First-principles data

compound; space group; system; theory; result
iron chromium sulfide; C2/m; -2.4% biaxial strain in the (001) plane; OFR2; electronic DOS in a window of about ±0.2 eV centered on the Fermi energy 0.616 states/eV per atom
TiTaMnPt; F-43m; -; hybrid DFT (HSE06); mean atomic volume 15.0 Å^3/atom